Computed values

We ran PBEsol on CaLaPdAu (Amm2) (on the lattice of CaLaPdCu) and found that its bulk resistivity at room temperature is 23 μΩ·cm.

We ran PET-OMAD-S (machine-learned potential) on LaFeGe3 (I4mm) and found that its softest optical mode frequency at q = 0 (negative if unstable) is 97.20 cm-1.

We ran PET-MAD-S 1.6 (machine-learned potential) on In5AlN6 (P3m1) (remark: without LO-TO splitting) and found that its maximum zone-center phonon frequency (no LO-TO splitting) is 760 cm-1.

We ran PBEsol on Sn3ZnSe4 (Amm2) and found that its theoretical energy band gap is 0.0 eV.

When Si2CGe (P-4m2) (-1% uniaxial strain along [100]) is calculated with HSE06 (remark: doubtful), the theoretical Eg^dir is 0.246 eV.

When Zr2AuGa (P4/mmm) is calculated with PBEsol, the average DOS within approximately ±0.2 eV of the Fermi level is 0.785 states/eV per atom, the mean magnitude of the group velocity on the Fermi surface is 4.105 10⁵ m/s, the shear modulus (VRH average) is 49.25 GPa, the E_VRH is 131.2 GPa, the c11 is 157.6 GPa and the c12 is 108.7 GPa.

We ran HSE06 on NaCdAs (F-43m) and found that its theoretical Eg^dir is 0.260 eV.

When SbRuO3 (R3c) is calculated with PBEsol, the volumetric mass density is 7.970 g cm⁻³, the avg. NN distance rNN is 2.077 angstrom, the lattice parameter a is 5.679 angstrom, the c lattice constant is 12.12 angstrom and the ⟨d⟩ from the Ru site to its 6 NNs is 2.043 angstrom.